DFT results

magnesium carbodiimide (R-3m) by AFQMC -> atomization energy per atom 5.382 eV per atom